First-principles data

single gas-phase pair of neutral In and Pb atoms, screened-to-unscreened ratio of the internuclear potential, for the lowest state found by scalar-relativistic r2SCAN (remark: not checked against measurements) => screening function (0.9 Å apart) 0.00847, screening function (1 Å apart) 0.00601, screening function (1.1 Å apart) 0.00427
(401) nickel monoaluminide surface (Pm3̄m), miscut from aluminum-terminated (100), not reconstructed, second most favorable edge in PBEsol at the middle of the chemical potential range, most undercoordinated atom Al with 6 neighbors, 0.5 Al atoms per period above the bulk-plus-terrace count by DFT (PBEsol) (remark: not checked against measurements; may include a rearrangement that the flat terrace's cell can't make) => surface energy (chemical potentials midway between the pure elements' limits) 2.37 J/m²